Compound, Case, Functional, Remark, Classical barrier for electron capture at charge state +1 (configuration-coordinate diagram) [eV], "Activation barrier for capture of an electron at charge +1, Marcus model [eV]", Marcus barrier for hole capture in charge state 0 [eV]
theta-aluminium oxide, "F-for-O substitution (F_O), on the O site with 3 Al neighbours at a mean 1.79 Å, net spin 0 μB at charge +1 and 1 μB at charge 0, in a metastable form at charge +1", DD-r2SCAN, "one charge is never the lowest (negative U); from an extrapolated curve; such barriers missed their lab check, and real ones can be far lower", 0.18, 0.18, 1.56